Computed values

formula & system & method & remark & result \\
\hline
CHCHO(ads) on Ru(10-15) & - & r2SCAN+rVV10//rev-vdW-DF2 & the same calculation in rev-vdW-DF2 missed its lab check & formation energy w.r.t. CH$_{4}$(g) + H$_{2}$O(g) + H$_{2}$(g) 1.60 eV \\
Ni(CH2CHCH2)Cp adsorbed on Al/Ni-terminated NiAl(110) precovered with 3.2 I per nm² & cell cross-section 0.94 nm^2 & RPBE//rev-vdW-DF2 & the same calculation in rev-vdW-DF2 missed its lab check on clean surfaces & formation energy (against Ni(CH2CHCH2)Cp(g)) 0.34 eV; ΔΔE_ads vs. clean surface (positive = weaker binding) 0.16 eV \\
CH3C(O)CHC(CH2)O adsorbed on Mo(111) & - & optB88-vdW//rev-vdW-DF2 & the same calculation in rev-vdW-DF2 missed its lab check & formation energy w.r.t. CH$_{4}$(g) + H$_{2}$O(g) + H$_{2}$(g) 2.32 eV \\
Al(acac) adsorbed on Rh(211) & acac: acetylacetonate & RPBE//rev-vdW-DF2 & the same calculation in rev-vdW-DF2 missed its lab check & E$_{form}$ using solid Al and CH$_{4}$, H$_{2}$O and H$_{2}$ gases as references 3.26 eV \\